First-principles data

We ran DFT-HSE06 on tetragonal TaPtZn2 (space group P4mm) (remark: without LO-TO splitting) and found that its top optical phonon is 201 cm-1. When PdNiGaAl (space group P4mm) is calculated with DFT-r2SCAN, the lattice constant a is 2.942 Å, the lattice constant c is 6.040 Å, the density is 8.314 g/cm³ and the mean distance to the nearest neighbour is 2.528 Å. When hexagonal CaNi3In2 (space group P6/mmm) is calculated with DFT-PBEsol, the resistivity times mean free path, ρλ (in the basal plane) is 32.04 10⁻¹⁶ Ω m², the resistivity times mean free path, ρλ (along c) is 7.558 10⁻¹⁶ Ω m², the Poisson's ratio (Hill average) is 0.268, the longitudinal speed of sound in a polycrystal is 4.940 km/s, the transverse speed of sound in a polycrystal is 2.780 km/s and the elastic Debye temperature is 356.5 K. We ran r2SCAN-L on monoclinic MgHgTe2 (space group C2/m) (remark: doubtful: the gap is so narrow that the bands may be inverted) and found that its mean electron mass is 0.27 m_e. When orthorhombic Na3Sr3Zn3BiAs2 (space group Imm2) is calculated with r2SCAN+D4, the energy of formation is -0.5 eV/atom. When tetragonal ZrWCoSi2 (space group I-4m2) ((110) biaxial strain, ε = +3%) is calculated with AM05, the volume is 15 Å³/atom. When rhombohedral InAl5N4As2 (space group R3) ((0001) biaxial strain, ε = +1.6%) is calculated with DFT (LDA), the volume is 16 Å³/atom. When orthorhombic BaCa2O3 (space group Immm) is calculated with HSE06+BSE, the binding energy of the lowest direct exciton is 0.623 eV and the refractive index at 589 nm with excitons is 1.985. We ran DFT-HSE06 on Cd6ZnTe7 (space group R3m) and found that its calculated band gap is 1.5 eV. We ran DFT-PBEsol on half-Heusler ErPtBi and found that its volume is 25 Å³/atom. When rhombohedral magnesium cyanamide (MgCN2) (space group R-3m) is calculated with TM, the calculated band gap is 3.8 eV. We ran r2SCAN+D3(BJ) on monoclinic MgThBr6 (space group C2/m) and found that its hole mass (harmonic mean over directions) is 1.560 m_e. We ran DFT-PBEsol on tetragonal NbZrN (space group P4/nmm) (remark: doubtful) and found that its Drude plasma energy (along c) is 2.315 eV and its resistivity times mean free path, ρλ (along c) is 36.39 10⁻¹⁶ Ω m². We ran DFT-HSE06 on trigonal RaCaPd2O6 (space group P3m1) and found that its lowest optical phonon at the zone centre (negative if imaginary) is -106.9 cm⁻¹. When TaRuCoCu (space group F-43m) is calculated with DFT (LDA), the volume is 13 Å³/atom. We ran PET-OMat-S (machine-learned potential) on rhombohedral Sc2ZnO4 (space group R3m) (at 8 GPa) and found that its mean lattice thermal conductivity at 300 K is 7.224 W/(m K), its lattice thermal conductivity across the c axis at 300 K is 8.708 W/(m K), its lattice thermal conductivity along the c axis at 300 K is 4.256 W/(m K) and its mean lattice thermal conductivity at 300 K with a single isotope of each element is 7.330 W/(m K).